Calculated properties

DFT (PBE) gives Sm3YFe8P8 (P4/mmm) a formation enthalpy of -1.01 eV per atom.